DFT results

r2SCAN+SOC gives Ti5WCo4 [P4/mmm, No. 123] (pressurized to 4 GPa) a cell volume per atom of 13.2 A^3/atom.

DFT-HSE06 gives CdAl4Sb4O [R3m] a cell volume per atom of 26.8 A^3/atom.

r2SCAN+rVV10 gives C16H22Br6F2N2Si [P-1, No. 2] a cell volume per atom of 11.7 A^3/atom.

DFT-PBEsol predicts that SrNbPS2 [P4/mmm] has a cell volume per atom of 22.2 A^3/atom.

r2SCAN+rVV10 predicts that VGaF3 [Pm-3m] (-2% biaxial strain in the (001) plane) has a cell volume per atom of 13.3 A^3/atom.

DFT (LDA) gives lead disulfide (PbS2) [P63mc, No. 186] (remark: doubtful: it relaxed to a cell whose proportions differ from the given one's by over 8%) a cell volume per atom of 22.3 A^3/atom.

DFT-r2SCAN predicts that Ru8Ga [I4/mmm, No. 139] has a cell volume per atom of 13.7 A^3/atom.

r2SCAN+D3(BJ) predicts that Sb8S9 [R-3m, No. 166] has a cell volume per atom of 25.2 A^3/atom.

optB88-vdW predicts that Cu7Cd [Fm-3m, No. 225] (pressurized to 10 GPa) has a cell volume per atom of 12.2 A^3/atom.

MS2 predicts that TiTcPdAl [F-43m, No. 216] has a cell volume per atom of 14.3 A^3/atom.

MACE-MPA-0 (machine-learned potential) gives In3Al4P4Bi3 [R3m, No. 160] a cell volume per atom of 27.5 A^3/atom.

PET-OMat-S (machine-learned potential) predicts that Co2CuAl [P4/mmm] has a cell volume per atom of 11.6 A^3/atom.

DFT-HSE06 predicts that Li2BaSnO4 [I-42m, No. 121] has a cell volume per atom of 14.0 A^3/atom.

DFT-HSE06 gives CoPd5C2 [C2, No. 5] a cell volume per atom of 12.4 A^3/atom.

vdW-DF-cx gives CoZn [P4/mmm, No. 123] a cell volume per atom of 11.6 A^3/atom.

MACE-MPA-0 (machine-learned potential) predicts that MoPd5Si4 [P4/mmm] has a cell volume per atom of 14.1 A^3/atom.